formula, system, method, remark, result
Cu(P(CH3)3) adsorbed on Al-terminated θ-CuAl2(001) precovered with 10.9 Al per nm², 1.46 nm² of surface per periodic cell, r²SCAN+rVV10//rev-vdW-DF2, the same calculation in rev-vdW-DF2 missed its lab check on clean surfaces, "formation energy (against Cu(s), CH4(g), PH3(g) and H2(g)) -0.41 eV; change in adsorption energy from the clean surface (positive if weaker) -0.50 eV"
H_i near the SiO2/Si(001) interface in model 2, "7.3 Å into the Si from interface 1, bonded to 2 Si at charge +1, bonded to 1 Si at charge -1", r²SCAN, one site in one model; its depth differs with its charge; the same calculation in HSE06 missed its lab check, transition level above valence band of Si (+1/-1) 0.58 eV
hydrogen at the coherent interface between Ir(111) and Ru(0001), "areal solute density 1/0.77 nm⁻², commensurate 1:1 surface cells, θ = 0°, ε(Ru) = 0.5%, 0.5%", r²SCAN, "not checked against measurements; an idealized interface, with no sites tried inside the Ru; the conductor would break within itself first", free-surface segregation energy from an interstitial site in bulk Ir (negative if bound) (solute on the Ru fracture surface) -1.74 eV
F on O's site in amorphous In-Ga oxide (In:Ga = 1:1), "at an O site originally bonded to Ga at 1.83 Å, In at 2.09 Å, In at 2.10 Å", HISS, "a learned potential made the glass; not checked against measurements; one site in one model; the ion has left its site, so it's more like an interstitial near a neutral vacancy", transition level below conduction band (+1/-1) -0.37 eV